Calculations on a tetragonal P4mm PbTiO3(001) ferroelectric capacitor with Rh(001) electrodes under short-circuit boundary conditions (thickness 16 cation planes, TiO2 at the lower interface and PbO at the upper, fcc Rh at the film's in-plane lattice constant, abrupt interfaces, one domain) with r2SCAN+rVV10 (remark: not checked against measurements) yield a lowest eigenvalue of the in-plane strain tensor of the electrode matched to the film (tension positive) of 2.2 % and an electrode ε1 (higher principal value, matched to film, tensile +) of 2.2 %.
Calculations on a wurtzite Zn0.67Mg0.33O(0001) capacitor with short-circuited Cu(111) electrodes (8 cation monolayers, chemically ordered with zigzag rows of the minor cation, single-domain state, abrupt contacts to fcc Cu strained onto the film) with r2SCAN+rVV10 (remark: not checked against measurements) yield a lowest eigenvalue of the in-plane strain tensor of the electrode matched to the film (tension positive) of -3.8 % and an electrode ε1 (higher principal value, matched to film, tensile +) of -3.7 %.
With r2SCAN+rVV10, we obtain for a wurtzite Zn0.67Mg0.33O(0001) capacitor with W-terminated WN(0001) electrodes under short-circuit boundary conditions (thickness 8 cation planes, zigzag-chain ordered alloy (minority cation), NiAs-type WN electrodes strained to the film's lattice, monodomain) (remark: not checked against measurements) a lowest eigenvalue of the in-plane strain tensor of the electrode matched to the film (tension positive) of -0.8 % and an electrode ε1 (higher principal value, matched to film, tensile +) of -0.8 %.
With r2SCAN+rVV10, we obtain for a shorted capacitor of wurtzite ZnO (0001) between Cu(111) electrodes (8 cation planes thick, fcc Cu strained to fit the film, abrupt single-domain model) (remark: not checked against measurements) a lowest eigenvalue of the in-plane strain tensor of the electrode matched to the film (tension positive) of -3.3 % and an electrode ε1 (higher principal value, matched to film, tensile +) of -3.3 %.
With r2SCAN+rVV10, we obtain for a wurtzite Al0.86Sc0.14N(0001) capacitor with short-circuited Ta(111) electrodes (abrupt-interface single-domain slab with 8 cation planes, minority cations forming ordered zigzag chains, film lattice imposed in plane on bcc Ta) (remark: not checked against measurements) a lowest eigenvalue of the in-plane strain tensor of the electrode matched to the film (tension positive) of 3.7 % and an electrode ε1 (higher principal value, matched to film, tensile +) of 4.0 %.
Calculations on a short-circuited RuAl/PbTiO3/RuAl (001) heterostructure with Ru-terminated RuAl and with PbTiO3 in the tetragonal P4mm phase (16 cation planes, TiO2/PbO terminated (bottom/top), CsCl-type RuAl electrodes strained to the film, abrupt monodomain model) with r2SCAN+rVV10 (remark: not checked against measurements) yield a lowest eigenvalue of the in-plane strain tensor of the electrode matched to the film (tension positive) of -8.0 % and an electrode ε1 (higher principal value, matched to film, tensile +) of -8.0 %.
Calculations on a polar Pca2_1 ZrO2(001) slab between the (111) faces of two gold electrodes shorted together (thickness 8 cation planes, fcc-Au strained in plane to the ferroelectric, atomically sharp interfaces, monodomain, polarization with respect to the cubic fluorite phase) with r2SCAN+rVV10 (remark: not checked against measurements) yield a lowest eigenvalue of the in-plane strain tensor of the electrode matched to the film (tension positive) of 4.4 % and an electrode ε1 (higher principal value, matched to film, tensile +) of 4.6 %.